Simulation summary

Q: What does optB88-vdW//rev-vdW-DF2 give for the reaction AlH(CH3)2* → AlH(CH3)* + CH3* on Al-terminated γ-TiAl(110) precovered with 7.3 Br per nm² (1.37 nm² cell) (remark: this method puts whole depositions too far uphill; the surface itself rearranges; the layer rearranges into a lower form than its reference; an adsorbed state may be short-lived; the layer has a lower arrangement that the search missed; may include a further rebuilding of the surface)?
A: The reaction energy (each species adsorbed separately) is -0.18 eV.

Q: What does rev-vdW-DF2 give for the reaction RhCl2* → RhCl* + Cl* on Rh(100) (remark: this method puts whole depositions too far uphill)?
A: The reaction energy (each species adsorbed separately) is -0.19 eV.

Task: estimate the optB88-vdW//rev-vdW-DF2 result for Si3H8* dissociation to SiH3SiHSiH3* + H* on the (100) face of Ni-terminated δ-Ni2Si, axes chosen so that b < a < c, carrying 5.7 Cl per nm² (1.05 nm² surface supercell) (remark: not checked against measurements; an adsorbed state may be short-lived; it may split as it lands).
Answer: reaction energy (each species adsorbed separately) -0.27 eV

Task: estimate the r²SCAN on r²SCAN+rVV10 geometries result for the reaction Si-H + H2 → Si-H + H2 of one molecule with one Si-H bond in amorphous hydrogenated silicon-rich nitride (SiN:H) with 13 atomic percent hydrogen (simulation cell Si52N56H16) (1.49 Å bond taken as typical, attacked Si (1 H, 1 N, 2 Si), leaving H (1 Si)) (remark: the same calculation in r2SCAN+rVV10 missed its lab check on reaction energies; the glass is a bond-switching model; an exchange, so it measures only a rearrangement of the glass).
Answer: reaction energy (from the free gas and the empty glass, with the by-product removed to the gas, negative if favourable) 0.00 eV

Task: estimate the HSE06-D3(BJ)//r²SCAN+rVV10 result for the etch step *TiCl + HCl(g) → *TiCl-Cl + H (on 1 O) (HCl splitting its H-Cl bond; once the site has reacted with 1 HCl) on bare tetragonal SrTiO3(001), TiO2-ended (1.21 nm² cell) (remark: not checked against measurements; other bonds change too; the product isn't quite the equation's).
Answer: reaction energy (from the separated reactants to the product) -1.75 eV

Q: What does r²SCAN+rVV10//rev-vdW-DF2 give for CH3CHNCH3* → CH3CNCH3* + H* on the Ni/Si-terminated NiSi(010) surface (lattice parameters b < a < c) (remark: not checked against measurements)?
A: The reaction energy (each species adsorbed separately) is -0.03 eV.

Task: estimate the r²SCAN+rVV10//rev-vdW-DF2 result for the reaction HfCp2(NH)Cl* → HfCp2Cl* + NH* on Hf/N-terminated HfN(100) (remark: this method puts whole depositions too far uphill).
Answer: reaction energy (each species adsorbed separately) 0.90 eV

Q: What does optB88-vdW//rev-vdW-DF2 give for AlHCl2(ads) → AlHCl(ads) + Cl(ads) on Al-terminated Ni2Al3(10-11) (remark: this method puts whole depositions too far uphill)?
A: The reaction energy (each species adsorbed separately) is 0.00 eV.

Q: What does optB88-vdW//rev-vdW-DF2 give for the formation of Mo(PF3)* and N* from MoN(PF3)* on the Mo/N-terminated β-Mo2N(001) slab (remark: this method puts whole depositions too far uphill; a ligand is bound by another atom than usual)?
A: The reaction energy (each species adsorbed separately) is 0.10 eV.

Q: What does RPBE//r²SCAN+rVV10 give for the reaction C(CH3)3* → H* + CH2C(CH3)2(g) (β-hydride elimination; the group's β H atom goes to a surface P atom that is bonded to its site) at the two atoms of one dimer (In-C(CH3)3 and bare P) on otherwise clean InP(001)-2×4 with mixed dimers (2.77 nm² cell) (remark: not checked against measurements)?
A: The reaction energy (to the separated products) is 0.10 eV, the reaction energy (to the adsorbed products, before desorption) is 0.05 eV and the desorption energy of the gaseous product is 0.06 eV.

Task: estimate the r²SCAN+rVV10//rev-vdW-DF2 result for the splitting of surface-bound CH3CH2CH2CH2 into surface-bound CH3CH2CH2CH and one hydrogen adatom on the silicon/titanium-terminated (131) face of C54 TiSi2 (a-axis shortest, c-axis longest) (remark: not checked against measurements).
Answer: reaction energy (each species adsorbed separately) 0.00 eV

Task: estimate the rev-vdW-DF2 result for Ni adatom formation via Ni(CH3CH(CH2)NCHCHNCH(CH3)CH3)* → Ni* + CH3CH(CH2)NCHCHNCH(CH3)CH3* on the Al-terminated (100) face of NiAl (remark: this method puts whole depositions too far uphill).
Answer: reaction energy (each species adsorbed separately) -0.24 eV

Q: What does HSE06-D3(BJ)//r²SCAN+rVV10 give for the etch step (*N)(*O)2SiF + HF(g) + H2O(g) → (*N)(*O)SiF2 + *OH + H2O(g) (HF breaking the Si-O back bond, with H2O as the proton's relay) on amorphous Si2N2O with surface concentrations [NH2] = 1.7 nm⁻², [OH] = 3.4 nm⁻² and [NH] = 3.4 nm⁻² (reactive Si (initial bond lengths to F, O, O, N of 1.59, 1.62, 1.62, 1.70 Å), scission of the 1.62 Å bond, 1.18 nm² supercell) (remark: not checked against measurements; its edge-sharing tetrahedra may be unusually reactive; one patch of a glass that a learned potential made; one site of one small amorphous model; the surface is metastable, as it has a lower form)?
A: The reaction energy (from the separated reactants to the separated products) is -0.13 eV and the reaction energy (from the separated reactants to the adsorbed products, before desorption) is -0.73 eV.

Task: estimate the optB88-vdW//rev-vdW-DF2 result for the splitting of surface-bound HCOOH into surface-bound COOH and one H adatom on Ru(10-15) with C6H5C2H5 preadsorbed at an areal density of 1.8 nm⁻² (1.69 nm² cell, PhEt: ethylbenzene) (remark: not checked against measurements; an adsorbed state may be short-lived).
Answer: reaction energy (each species adsorbed separately) -0.61 eV

Q: What does HSE06-D3(BJ)//r²SCAN+rVV10 give for the etch step (*Si)2SnCl2 + Cl2(g) → (*Si)SnCl3 + *SiCl (Cl2 breaking the Sn-Si back bond; once the site has reacted with 1 Cl2; Sn in place of the reacting Si atom) on chlorine-passivated Si(100)-2×1 surface with one chlorine atom on each dimer atom (1.18 nm² supercell) (remark: not checked against measurements; includes the strain of a crowded layer; other bonds change too)?
A: The reaction energy (from the separated reactants to the product) is -2.63 eV.

Task: estimate the r²SCAN+rVV10 result for the reaction AsH3(g) + CH3* → AsH2* + CH4(g) (exchange with a surface group; the molecule's H atom bonds to the surface group's C atom, and the rest of the molecule stays on the surface) at a surface Al atom on otherwise uncovered (110) surface of AlAs (As-H at a neighbouring site, 1.36 nm² periodic surface cell) (remark: not checked against measurements).
Answer: reaction energy (from the separated reactants to the separated products) -0.76 eV and reaction energy (from the separated reactants to the adsorbed products, before desorption) -1.02 eV